Calculated properties

HSE06 run on monoclinic B₂₄AuSi₇ in Cm, short dopant–dopant distance (remark: doubtful: it includes the strain energy of another functional's geometry) finished: energy change ΔE on forming the pair from isolated defects = -0.231 eV